[r2SCAN] FeB2 (R-3m): bulk modulus = 226 GPa